Calculations on K₂AgTaS₄ (Fddd, no. 70) with DFT-PBE yield a hole mass (harmonic mean over directions) of 1.476 m_e.
Calculations on IrAg2NiAl4 (Pmm2) with SevenNet-l3i5 (machine-learned potential) (remark: without LO-TO splitting) yield a highest zone-center phonon of 339 cm⁻¹.
Calculations on Pr2ZnO4 (I4/mmm) with DFT-PBEsol yield a density of 7.353 g/cm³, a mean distance to the nearest neighbour of 2.175 Å, a lattice constant a of 3.963 Å, a lattice constant c of 11.82 Å and a mean distance from the Zn site to its 4 nearest neighbours of 1.982 Å.
With DFT-PBE, we obtain for Lu2NiSn3 (P63/mmc) a largest spin moment on one atom of 0.000 μB.
With DFT-PBE, we obtain for NbTaSi₂ (Pmm2, no. 25) (at 2.5 gigapascals) a density of states within about 0.4 eV of the Fermi level of 0.479 states/eV per atom.
Calculations on TaSbO₅ (Cmmm, no. 65) (at 10 gigapascals) with DFT-PBE yield a lattice constant a of 7.481 Å, a lattice constant b of 8.802 Å, a lattice constant c of 7.466 Å, a density of 5.170 g/cm³, a mean distance to the nearest neighbour of 1.879 Å and a shortest distance from Ta to its first shell of neighbours of 1.837 Å.
With DFT-PBEsol, we obtain for CdFeO₂ (P4/mmm, no. 123) (same cell size and shape as CaFeO₂) a theoretical band gap of 0.00 eV.
With DFT-PBE, we obtain for WMoTe4 (P21/m) (+4.5% shear strain between [010] and [001]) a density of states within about 0.4 eV of the Fermi level of 0.332 states/eV per atom.